Simulation summary

r²SCAN+rVV10 gives BaCa4Te5 (space group C2/m, No. 12) a mean onsite force constant of the barium atoms of 79 N/m, a mean onsite force constant of the calcium atoms of 58 N/m and a mean onsite force constant of the tellurium atoms of 69 N/m.
r²SCAN+rVV10 predicts that Rb3BAs2 (space group C2/c, No. 15) has a mean onsite force constant of the rubidium atoms of 27 N/m, a mean onsite force constant of the boron atoms of 249 N/m and a mean onsite force constant of the arsenic atoms of 141 N/m.
DFT-r2SCAN predicts that ZrOS (space group P213) has a mean onsite force constant of the zirconium atoms of 272 N/m, a mean onsite force constant of the oxygen atoms of 198 N/m and a mean onsite force constant of the sulfur atoms of 147 N/m.
DFT-r2SCAN predicts that GdY3O6 (space group C2, No. 5) has a mean onsite force constant of the gadolinium atoms of 250 N/m, a mean onsite force constant of the yttrium atoms of 242 N/m and a mean onsite force constant of the oxygen atoms of 160 N/m.